DFT results

At the PET-OMAD-S (machine-learned potential) level, NbNaS3 in Amm2 shows a min. optical phonon freq. at Γ (imag. as negative) of -50.18 1/cm.